SrYCuTeS2 (Cmcm)
functional: r²SCAN+rVV10
mean Bader basin volume (Sr): 19.8 Å³
mean Bader basin volume (Y): 14.8 Å³
mean Bader basin volume (Cu): 14.2 Å³
mean Bader basin volume (Te): 39.7 Å³
mean Bader basin volume (S): 31.9 Å³

Mn2Ge3O8 (C2/m)
functional: r²SCAN+U
mean Bader basin volume (Mn): 11.0 Å³
mean Bader basin volume (Ge): 6.1 Å³
mean Bader basin volume (O): 12.4 Å³

Mg$_{3}$PdIn (C2/m)
functional: r²SCAN
mean Bader basin volume (Mg): 7.9 Å³
mean Bader basin volume (Pd): 37.2 Å³
mean Bader basin volume (In): 41.9 Å³

Ag3ThI2Br6 (C2/m)
functional: r²SCAN+rVV10
mean Bader basin volume (Ag): 19.6 Å³
mean Bader basin volume (Th): 21.2 Å³
mean Bader basin volume (I): 41.2 Å³
mean Bader basin volume (Br): 35.3 Å³

Zr$_{3}$Fe$_{8}$Ga (R3m)
functional: r²SCAN
mean Bader basin volume (Zr): 14.1 Å³
mean Bader basin volume (Fe): 14.2 Å³
mean Bader basin volume (Ga): 16.3 Å³

Fr3MoF7 (P4/mbm)
functional: r²SCAN+U
mean Bader basin volume (Fr): 39.6 Å³
mean Bader basin volume (Mo): 10.3 Å³
mean Bader basin volume (F): 16.4 Å³

Sr2Cu3ZnAs4 (P-4m2)
functional: r²SCAN
mean Bader basin volume (Sr): 18.2 Å³
mean Bader basin volume (Cu): 14.6 Å³
mean Bader basin volume (Zn): 14.7 Å³
mean Bader basin volume (As): 24.0 Å³

Sc5Si2Te (I4/mcm)
functional: r²SCAN
mean Bader basin volume (Sc): 13.8 Å³
mean Bader basin volume (Si): 28.4 Å³
mean Bader basin volume (Te): 37.9 Å³

anatase-type SnO$_{2}$
functional: r²SCAN
mean Bader basin volume (Sn): 10.2 Å³
mean Bader basin volume (O): 15.3 Å³

C$_{12}$H$_{11}$N$_{5}$O$_{2}$S (Pc)
functional: r²SCAN+rVV10
mean Bader basin volume (C): 10.0 Å³
mean Bader basin volume (H): 4.9 Å³
mean Bader basin volume (O): 16.9 Å³
mean Bader basin volume (N): 12.3 Å³
mean Bader basin volume (S): 30.2 Å³

CaHfTeO$_{6}$ (P-31c)
functional: r²SCAN
mean Bader basin volume (Ca): 12.6 Å³
mean Bader basin volume (Hf): 10.2 Å³
mean Bader basin volume (Te): 8.4 Å³
mean Bader basin volume (O): 15.2 Å³

Fe$_{3}$Sb$_{4}$O$_{6}$F$_{6}$ (R3m)
functional: r²SCAN+U
mean Bader basin volume (Fe): 9.2 Å³
mean Bader basin volume (Sb): 21.0 Å³
mean Bader basin volume (O): 14.3 Å³
mean Bader basin volume (F): 14.5 Å³

Au$_{6}$In$_{2}$Sb (P-3m1)
functional: r²SCAN
mean Bader basin volume (Au): 22.2 Å³
mean Bader basin volume (In): 17.3 Å³
mean Bader basin volume (Sb): 20.4 Å³

HfFe4Si2 (Pnnm)
functional: r²SCAN
mean Bader basin volume (Hf): 13.5 Å³
mean Bader basin volume (Fe): 11.9 Å³
mean Bader basin volume (Si): 14.9 Å³

La$_{2}$Rh$_{2}$In (Immm)
functional: r²SCAN
mean Bader basin volume (La): 22.5 Å³
mean Bader basin volume (Rh): 24.4 Å³
mean Bader basin volume (In): 23.9 Å³

La$_{2}$PtSe (R-3m)
functional: r²SCAN+rVV10
mean Bader basin volume (La): 22.6 Å³
mean Bader basin volume (Pt): 33.6 Å³
mean Bader basin volume (Se): 34.0 Å³

Ti8C4O3 (C2/m)
functional: r²SCAN
mean Bader basin volume (Ti): 9.4 Å³
mean Bader basin volume (C): 12.8 Å³
mean Bader basin volume (O): 10.7 Å³

V2MnCo9 (P4/mmm)
functional: r²SCAN
mean Bader basin volume (V): 9.2 Å³
mean Bader basin volume (Mn): 10.5 Å³
mean Bader basin volume (Co): 11.7 Å³

Sr$_{2}$LaGa$_{4}$ (Immm)
functional: r²SCAN
mean Bader basin volume (Sr): 23.0 Å³
mean Bader basin volume (La): 25.2 Å³
mean Bader basin volume (Ga): 31.1 Å³

Nb2WPd (Cmmm)
functional: r²SCAN
mean Bader basin volume (Nb): 14.9 Å³
mean Bader basin volume (W): 18.4 Å³
mean Bader basin volume (Pd): 17.7 Å³

CdZnGe$_{2}$P$_{4}$ (I-4)
functional: r²SCAN
mean Bader basin volume (Cd): 20.7 Å³
mean Bader basin volume (Zn): 14.8 Å³
mean Bader basin volume (Ge): 16.8 Å³
mean Bader basin volume (P): 25.1 Å³

Ca$_{2}$Zn$_{2}$Sn (Cmmm)
functional: r²SCAN
mean Bader basin volume (Ca): 14.8 Å³
mean Bader basin volume (Zn): 24.1 Å³
mean Bader basin volume (Sn): 40.2 Å³

NiAsTe (Pmn2$_{1}$)
functional: r²SCAN
mean Bader basin volume (As): 20.5 Å³
mean Bader basin volume (Ni): 12.4 Å³
mean Bader basin volume (Te): 25.4 Å³

Sr2ScTeO6 (R-3, no. 148)
functional: r²SCAN
mean Bader basin volume (Sr): 16.5 Å³
mean Bader basin volume (Sc): 8.2 Å³
mean Bader basin volume (Te): 10.7 Å³
mean Bader basin volume (O): 13.9 Å³

Fe$_{4}$Pt$_{5}$Au (P4/mmm)
functional: r²SCAN
mean Bader basin volume (Fe): 10.0 Å³
mean Bader basin volume (Pt): 17.6 Å³
mean Bader basin volume (Au): 16.5 Å³

Ca5Te4Se (Immm)
functional: r²SCAN+rVV10
mean Bader basin volume (Ca): 14.6 Å³
mean Bader basin volume (Te): 48.2 Å³
mean Bader basin volume (Se): 41.5 Å³

Sr$_{10}$Si$_{10}$O (Immm)
functional: r²SCAN
mean Bader basin volume (Sr): 20.7 Å³
mean Bader basin volume (Si): 33.3 Å³
mean Bader basin volume (O): 16.2 Å³

Mg$_{3}$Sn$_{4}$ (R-3m)
functional: r²SCAN
mean Bader basin volume (Mg): 7.3 Å³
mean Bader basin volume (Sn): 38.8 Å³

MgIn$_{4}$Sn$_{5}$ (P4/mmm)
functional: r²SCAN
mean Bader basin volume (Mg): 8.4 Å³
mean Bader basin volume (In): 25.6 Å³
mean Bader basin volume (Sn): 30.4 Å³

SrY$_{5}$In$_{6}$ (Immm)
functional: r²SCAN
mean Bader basin volume (Sr): 19.7 Å³
mean Bader basin volume (Y): 18.9 Å³
mean Bader basin volume (In): 35.7 Å³

Cs$_{2}$TaSI$_{5}$ (I4mm)
functional: r²SCAN+rVV10
mean Bader basin volume (Cs): 38.9 Å³
mean Bader basin volume (Ta): 14.0 Å³
mean Bader basin volume (S): 37.2 Å³
mean Bader basin volume (I): 46.8 Å³

RbLiPbF$_{6}$ (P-31c)
functional: r²SCAN
mean Bader basin volume (Rb): 27.2 Å³
mean Bader basin volume (Li): 3.0 Å³
mean Bader basin volume (Pb): 13.2 Å³
mean Bader basin volume (F): 17.1 Å³